Computed values

| Compound | System | Functional | Remark | Result |
|---|---|---|---|---|
| reaction SiH2Cl2* → SiH2Cl* + Cl* on Co/Si-terminated CoSi(100) precovered with 8.5 Cl per nm² | lateral cell area: 1.17 nm² | harmonic transition-state theory on rev-vdW-DF2 | this method missed its lab check on clean surfaces' barriers; the surface itself rearranges; it may split as it lands; the layer rearranges into a higher form than its reference, and a lower one may exist | lg(k_fwd/s⁻¹) at 200 °C -17.7; lg(k_fwd/s⁻¹) at 300 °C -12.8; lg(k_fwd/s⁻¹) at 400 °C -9.4 |
| the reaction SiH2I2* → SiH2I* + I* on Si-terminated C49-TiSi2(021) (axes a < c < b) | - | harmonic transition-state theory on rev-vdW-DF2 | this method missed its lab check on barriers; it probably has a faster way to split; the saddle is mainly another motion than the bond's breaking; further bonds break past the saddle | lg(k_fwd/s⁻¹) at 200 °C 12.1; lg(k_fwd/s⁻¹) at 300 °C 12.1; lg(k_fwd/s⁻¹) at 400 °C 12.1; log10 kb (s⁻¹ per site, unit coverages) at 300 °C -1.5; log10 of the reactive sticking coefficient at 300 °C -0.8 |
| SiH3CH3* → SiH2CH3* + H* on Cu(111) | - | harmonic transition-state theory on r2SCAN+rVV10//rev-vdW-DF2 | the same calculation in rev-vdW-DF2 missed its lab check on barriers | lg(k_fwd/s⁻¹) at 200 °C 12.9; lg(k_fwd/s⁻¹) at 300 °C 12.9; lg(k_fwd/s⁻¹) at 400 °C 12.9; log10 kb (s⁻¹ per site, unit coverages) at 300 °C 8.4; log10 of the reactive sticking coefficient at 300 °C 0.0 |
| transfer of one CH3CH(CH2)CH3 ligand from adsorbed Al(CH3CH(CH2)CH3)2Br to the Al/Sc-terminated Al3Sc(111) surface to leave adsorbed Al(CH3CH(CH2)CH3)Br | - | harmonic transition-state theory on r2SCAN+rVV10//rev-vdW-DF2 | the same calculation in rev-vdW-DF2 missed its lab check on barriers | lg(k_fwd/s⁻¹) at 200 °C 5.7; lg(k_fwd/s⁻¹) at 300 °C 6.9; lg(k_fwd/s⁻¹) at 400 °C 7.7; log10 kb (s⁻¹ per site, unit coverages) at 300 °C 5.5; log10 of the reactive sticking coefficient at 300 °C 0.0 |
| reaction SiOH* → OH* + Si* on Si-terminated tetragonal MoSi2(112) | - | harmonic transition-state theory on RPBE//rev-vdW-DF2 | the surface itself rearranges | lg(k_fwd/s⁻¹) at 200 °C 5.5; lg(k_fwd/s⁻¹) at 300 °C 6.7; lg(k_fwd/s⁻¹) at 400 °C 7.6 |
| cyclo[CH(CH2CH3)CH2CH2CH2CH2]_ads → cyclo[C(CH2CH3)CH2CH2CH2CH2]_ads + H_ads at the Al/Co-terminated CoAl(110) surface | - | harmonic transition-state theory on optB88-vdW//rev-vdW-DF2 | the same calculation in rev-vdW-DF2 missed its lab check on barriers | lg(k_fwd/s⁻¹) at 200 °C 2.3; lg(k_fwd/s⁻¹) at 300 °C 4.1; lg(k_fwd/s⁻¹) at 400 °C 5.3; log10 kb (s⁻¹ per site, unit coverages) at 300 °C 7.6; log10 of the reactive sticking coefficient at 300 °C -6.0 |
| the reaction CCHCHCHCCHCH2CO* + O* → CCHCHCHCCCH2CO* + OH* on Rh(211) | - | harmonic transition-state theory on r2SCAN+rVV10//rev-vdW-DF2 | the same calculation in rev-vdW-DF2 missed its lab check on barriers; the slab's lower magnetic state isn't used | log₁₀(k1/s⁻¹), forward step, per site with θ = 1 for each adsorbed reactant, T = 200 °C -2.3; log₁₀(k1/s⁻¹), forward step, per site with θ = 1 for each adsorbed reactant, T = 300 °C 0.5; log₁₀(k1/s⁻¹), forward step, per site with θ = 1 for each adsorbed reactant, T = 400 °C 2.5; log10 kb (s⁻¹ per site, unit coverages) at 300 °C -3.3 |
| reaction Mo((CH3)3CN)2(CH3)Cl* + H* → Mo((CH3)3CN)2Cl* + CH4* on Mo(110) | - | harmonic transition-state theory on r2SCAN+rVV10//rev-vdW-DF2 | the same calculation in rev-vdW-DF2 missed its lab check on barriers; a ligand is bound by another atom than usual; further bonds break past the saddle | log₁₀(k1/s⁻¹), forward step, per site with θ = 1 for each adsorbed reactant, T = 200 °C -0.8; log₁₀(k1/s⁻¹), forward step, per site with θ = 1 for each adsorbed reactant, T = 300 °C 1.6; log₁₀(k1/s⁻¹), forward step, per site with θ = 1 for each adsorbed reactant, T = 400 °C 3.3 |
| reaction Mo(N(CH3)2)2(NH)* → Mo(N(CH3)2)2N* + H* on Mo/N-terminated β-Mo2N(001) | - | harmonic transition-state theory on rev-vdW-DF2 | this method missed its lab check on barriers | lg(k_fwd/s⁻¹) at 200 °C 7.9; lg(k_fwd/s⁻¹) at 300 °C 9.0; lg(k_fwd/s⁻¹) at 400 °C 9.7; log10 kb (s⁻¹ per site, unit coverages) at 300 °C 3.1 |
| the reaction Al(CH3)2* + RuCl4* → Al(CH3)2Cl* + RuCl3* on Al-terminated RuAl(100) | - | harmonic transition-state theory on optB88-vdW//rev-vdW-DF2 | the same calculation in rev-vdW-DF2 missed its lab check on barriers | log₁₀(k1/s⁻¹), forward step, per site with θ = 1 for each adsorbed reactant, T = 200 °C 11.6; log₁₀(k1/s⁻¹), forward step, per site with θ = 1 for each adsorbed reactant, T = 300 °C 11.7; log₁₀(k1/s⁻¹), forward step, per site with θ = 1 for each adsorbed reactant, T = 400 °C 11.9 |
| TaNF2* + H* → TaNF* + HF* on the N-terminated ε-TaN(10-11) surface | - | harmonic transition-state theory on optB88-vdW//rev-vdW-DF2 | the same calculation in rev-vdW-DF2 missed its lab check on barriers; the saddle is only one stage's, and another may be higher; freeing the products takes more than this barrier; DFT didn't follow the whole path; a reactant or product has no intact minimum | log₁₀(k1/s⁻¹), forward step, per site with θ = 1 for each adsorbed reactant, T = 200 °C -19.7; log₁₀(k1/s⁻¹), forward step, per site with θ = 1 for each adsorbed reactant, T = 300 °C -13.6; log₁₀(k1/s⁻¹), forward step, per site with θ = 1 for each adsorbed reactant, T = 400 °C -9.4 |
| reaction Ru(dmbd)(CO)3* + O* → Ru(CO)3* + CH3C(CH2)C(CH2)(CH3)O* on Ru(10-11) | dmbd: 2,3-dimethylbutadiene | harmonic transition-state theory on optB88-vdW//rev-vdW-DF2 | the same calculation in rev-vdW-DF2 missed its lab check on barriers; a much lower path may exist | log₁₀(k1/s⁻¹), forward step, per site with θ = 1 for each adsorbed reactant, T = 200 °C -7.5; log₁₀(k1/s⁻¹), forward step, per site with θ = 1 for each adsorbed reactant, T = 300 °C -3.7; log₁₀(k1/s⁻¹), forward step, per site with θ = 1 for each adsorbed reactant, T = 400 °C -1.0 |
| the reaction MoOCl4* + SiI3* → MoOCl3* + SiClI3* on Si-terminated Mo3Si(110) | - | harmonic transition-state theory on rev-vdW-DF2 | this method missed its lab check on barriers | log₁₀(k1/s⁻¹), forward step, per site with θ = 1 for each adsorbed reactant, T = 200 °C 1.6; log₁₀(k1/s⁻¹), forward step, per site with θ = 1 for each adsorbed reactant, T = 300 °C 3.6; log₁₀(k1/s⁻¹), forward step, per site with θ = 1 for each adsorbed reactant, T = 400 °C 5.0; log10 kb (s⁻¹ per site, unit coverages) at 300 °C 1.7 |
| Co(CH2CHCH2)(CO)(a) → Co(CO)(a) + CH2CHCH2(a), CoSi2(110), Co/Si termination | - | harmonic transition-state theory on RPBE//rev-vdW-DF2 | a much lower path may exist | lg(k_fwd/s⁻¹) at 200 °C -2.2; lg(k_fwd/s⁻¹) at 300 °C 0.4; lg(k_fwd/s⁻¹) at 400 °C 2.1; log10 kb (s⁻¹ per site, unit coverages) at 300 °C -11.2 |
| *H2O → *OH + *H on theta-CuAl2(001) (Al-terminated) | - | harmonic transition-state theory on rev-vdW-DF2 | this method missed its lab check on barriers | lg(k_fwd/s⁻¹) at 200 °C 10.9; lg(k_fwd/s⁻¹) at 300 °C 11.2; lg(k_fwd/s⁻¹) at 400 °C 11.4; log10 kb (s⁻¹ per site, unit coverages) at 300 °C 2.0; log10 of the reactive sticking coefficient at 300 °C -0.1 |
| reaction Ti(NH2)CpCl3* → Ti(HCl)Cp(NH)Cl2* on N/Ti-terminated TiN(100) | - | harmonic transition-state theory on RPBE//rev-vdW-DF2 | no saddle, and the path may rise further; a reactant or product has no intact minimum | lg(k_fwd/s⁻¹) at 200 °C -10.1; lg(k_fwd/s⁻¹) at 300 °C -5.9; lg(k_fwd/s⁻¹) at 400 °C -2.9 |
| reaction Ni(EtCp)2* → Ni(cyclo[C(CHCH3)CHCHCHCH])(EtCp)* + H* on Ni/Si-terminated NiSi(111) | - | harmonic transition-state theory on rev-vdW-DF2 | this method missed its lab check on barriers | lg(k_fwd/s⁻¹) at 200 °C 4.9; lg(k_fwd/s⁻¹) at 300 °C 6.5; lg(k_fwd/s⁻¹) at 400 °C 7.6; log10 kb (s⁻¹ per site, unit coverages) at 300 °C -7.2; log10 of the reactive sticking coefficient at 300 °C 0.0 |
| the reaction AlH(Me-amd)* → AlH* + Me-amd* on Ir(111) | Me-amd: N,N'-dimethylacetamidinate | harmonic transition-state theory on r2SCAN+rVV10//rev-vdW-DF2 | the same calculation in rev-vdW-DF2 missed its lab check on barriers; a bond is so stretched that an adsorbate may be little more than its pieces | lg(k_fwd/s⁻¹) at 200 °C 2.5; lg(k_fwd/s⁻¹) at 300 °C 3.8; lg(k_fwd/s⁻¹) at 400 °C 4.7 |
| CH3N* → CH3* + N* on Si/Ti-terminated Ti5Si3(0001) | - | harmonic transition-state theory on r2SCAN+rVV10//rev-vdW-DF2 | the same calculation in rev-vdW-DF2 missed its lab check on barriers; run without spin, with rev-vdW-DF2's change with spin added; the program warned about an electronic state | lg(k_fwd/s⁻¹) at 200 °C -1.3; lg(k_fwd/s⁻¹) at 300 °C 1.4; lg(k_fwd/s⁻¹) at 400 °C 3.3; log10 kb (s⁻¹ per site, unit coverages) at 300 °C -11.6 |
| iodine transfer from adsorbed SiI2N(C(CH3)(NCH3))(CH3) to the Ru/Si-terminated CsCl-type RuSi(110) surface leaving adsorbed SiIN(C(CH3)(NCH3))(CH3) | - | harmonic transition-state theory on optB88-vdW//rev-vdW-DF2 | the same calculation in rev-vdW-DF2 missed its lab check on barriers; the saddle has no imaginary mode on a rigid slab | lg(k_fwd/s⁻¹) at 200 °C 9.0; lg(k_fwd/s⁻¹) at 300 °C 9.6; lg(k_fwd/s⁻¹) at 400 °C 10.1; log10 kb (s⁻¹ per site, unit coverages) at 300 °C 6.7 |
| Co(NO)(ads) → Co(ads) + NO(ads) on Co(0001) | - | harmonic transition-state theory on rev-vdW-DF2 | this method missed its lab check on barriers; a ligand is bound by another atom than usual | lg(k_fwd/s⁻¹) at 200 °C 10.7; lg(k_fwd/s⁻¹) at 300 °C 11.1; lg(k_fwd/s⁻¹) at 400 °C 11.4 |
| surface reaction Ti(N(CH3)2)2Cl2(ads) + AlH3(ads) → Ti(N(CH3)2)2Cl(ads) + AlH3Cl(ads) on aluminum-terminated γ-TiAl(110) | - | harmonic transition-state theory on rev-vdW-DF2 | this method missed its lab check on barriers; further bonds break past the saddle | log₁₀(k1/s⁻¹), forward step, per site with θ = 1 for each adsorbed reactant, T = 200 °C 2.7; log₁₀(k1/s⁻¹), forward step, per site with θ = 1 for each adsorbed reactant, T = 300 °C 4.5; log₁₀(k1/s⁻¹), forward step, per site with θ = 1 for each adsorbed reactant, T = 400 °C 5.7 |
| elementary step *Al(CH3CH(CH2)CH3)(acac) → *Al(CH3CH(CH2)CH3) + *acac on the Al/Rh termination of RhAl(110) | acac: acetylacetonate | harmonic transition-state theory on r2SCAN+rVV10//rev-vdW-DF2 | the same calculation in rev-vdW-DF2 missed its lab check on barriers; no saddle was found on the path | lg(k_fwd/s⁻¹) at 200 °C -0.5; lg(k_fwd/s⁻¹) at 300 °C 2.2; lg(k_fwd/s⁻¹) at 400 °C 4.0; log10 kb (s⁻¹ per site, unit coverages) at 300 °C 9.4 |
| WOCl4* + SiI3* -> WOCl3* + SiClI3* on Si-terminated tetragonal WSi2 (112) | - | harmonic transition-state theory on RPBE//rev-vdW-DF2 | close to its periodic image, so may depend on the cell's size; the barrier may be far too high, as the path may not begin at the reactant's lowest pose; only an estimate, as no saddle converged; further bonds break past the saddle | log₁₀(k1/s⁻¹), forward step, per site with θ = 1 for each adsorbed reactant, T = 200 °C 1.9; log₁₀(k1/s⁻¹), forward step, per site with θ = 1 for each adsorbed reactant, T = 300 °C 3.8; log₁₀(k1/s⁻¹), forward step, per site with θ = 1 for each adsorbed reactant, T = 400 °C 5.2 |